LDA gives the (010) surface of copper titanium germanide CuTiGe in Pnma (3.8 Å film) (remark: doubtful: it includes the strain energy of another functional's geometry) a surface formation energy of 1.9 J/m^2.